Crystal; Space group; System; Functional; Remark; Result
MnRbSe2; C2/c, No. 15; -; PBEsol+DMFT; -; "maximum PM-phase persistent d-shell moment 3.815 μB; largest instantaneous d-shell magnetic moment 3.994 μB"
MnNiZn6; I4/mmm; -; PBEsol+DMFT; -; "maximum PM-phase persistent d-shell moment 2.220 μB; largest instantaneous d-shell magnetic moment 2.716 μB"
CuAl2-type FeGe2; -; +3% uniaxial strain along [100]; PBEsol+DMFT; -; "maximum PM-phase persistent d-shell moment 1.018 μB; largest instantaneous d-shell magnetic moment 1.943 μB; quasiparticle mass enhancement factor m*/mb 2.841"
V2MnSn5Si; C2; +3.6% biaxial strain in the (001) plane; PBEsol+DMFT; -; "maximum PM-phase persistent d-shell moment 3.113 μB; largest instantaneous d-shell magnetic moment 3.341 μB"
V2KS2O; P4/mmm, No. 123; +1.6% biaxial strain in the (001) plane, other dimensions held; PBEsol+DMFT; -; "maximum PM-phase persistent d-shell moment 2.082 μB; largest instantaneous d-shell magnetic moment 2.461 μB"
CrSn2Te2F2; P-4m2, No. 115; -; PBEsol+DMFT; not the ground state; "maximum PM-phase persistent d-shell moment 4.398 μB; largest instantaneous d-shell magnetic moment 4.481 μB"
HfVO4; P-421m; on the lattice of HfNbO4; PBEsol+DMFT; -; "maximum PM-phase persistent d-shell moment 0.956 μB; largest instantaneous d-shell magnetic moment 1.548 μB"
Al2FeTi4O; P-3m1, No. 164; -; PBEsol+DMFT; -; "maximum PM-phase persistent d-shell moment 0.292 μB; largest instantaneous d-shell magnetic moment 1.732 μB; quasiparticle mass enhancement factor m*/mb 1.298"
Fe3Cd2B2; Cmmm; on the lattice of Fe3Al2B2; PBEsol+DMFT; -; "maximum PM-phase persistent d-shell moment 1.377 μB; largest instantaneous d-shell magnetic moment 2.007 μB; quasiparticle mass enhancement factor m*/mb 2.522"
V2Mn2O7; C2/c, No. 15; -; PBEsol+DMFT; -; "maximum PM-phase persistent d-shell moment 4.761 μB; largest instantaneous d-shell magnetic moment 4.787 μB"
marcasite-type RuN2; -; -; PBEsol+DMFT; -; "maximum PM-phase persistent d-shell moment 0.149 μB; largest instantaneous d-shell magnetic moment 1.467 μB; quasiparticle mass enhancement factor m*/mb 1.198"
PdPbI6; R-3m; +0.75% biaxial strain in the (0001) plane; PBEsol+DMFT; -; "maximum PM-phase persistent d-shell moment 0.030 μB; largest instantaneous d-shell magnetic moment 0.797 μB; quasiparticle mass enhancement factor m*/mb 1.006"
tetragonal Nb4N3; -; -1.5% uniaxial strain along [110]; PBEsol+DMFT; -; "maximum PM-phase persistent d-shell moment 0.072 μB; largest instantaneous d-shell magnetic moment 1.630 μB; quasiparticle mass enhancement factor m*/mb 1.099"
NbHfCGe; P-3m1, No. 164; -; PBEsol+DMFT; -; "maximum PM-phase persistent d-shell moment 0.074 μB; largest instantaneous d-shell magnetic moment 1.692 μB; quasiparticle mass enhancement factor m*/mb 1.035"
TaV4C5; I4/m, No. 87; -; PBEsol+DMFT; -; "maximum PM-phase persistent d-shell moment 0.162 μB; largest instantaneous d-shell magnetic moment 1.738 μB; quasiparticle mass enhancement factor m*/mb 1.193"
cubic Al3Ti; -; -; PBEsol+DMFT; -; "maximum PM-phase persistent d-shell moment 0.188 μB; largest instantaneous d-shell magnetic moment 1.657 μB; quasiparticle mass enhancement factor m*/mb 1.135"